PBEsol gives a Sn substitutional on In (SnIn) (site 2 of 2) in rhombohedral GaIn2O6Sc in R3 (site fraction 1/8) a length of lattice vector a of 5.343 Å, a c of 14.14 Å, a mean distance between the dopant and its 6 nearest neighbours of 2.156 Å and a per-atom volume change ΔV/V_0 of 0.663 %.
PBE0@PBE predicts that MgCdSSe in R3m has a calculated band gap of 3.19 eV.
PBE predicts that the (110) surface of CaCrO4 in I41/amd (5.2 Å film) (remark: doubtful) has a VBM depth below vacuum of 7.49 eV.
EAM (force field) gives trigonal Co3Fe4Ni3Pd2 in P321 a compression modulus of 151 GPa.
PET-MAD-S 1.6+D3(BJ) (machine-learned potential) predicts that monoclinic Sb3ScSe2Te4 in Pm has a mean atomic volume of 30.4 Å³/atom.
PBE predicts that cubic As3Li4PZn4 in P-43m (remark: doubtful) has an ε_s of 18.9.
PET-OMat-S (machine-learned potential) predicts that a Mn substitutional on Ru (MnRu) in hexagonal LiNRu in P6_3mc ((0001) biaxial strain ε_∥ = +1.6% (ordered-cell indexing), 1 of 8 sublattice sites) has an energy of substitution of -0.60 eV.
SevenNet-0 (machine-learned potential) predicts that a neutral O vacancy (VO) in orthorhombic InLiO in Cmmm (biaxial ε_∥ = -0.8%, (110) plane in the ordered lattice's basis, cell size 24 atoms, μ_i at pure-element values) has a defect formation energy of 2.19 eV.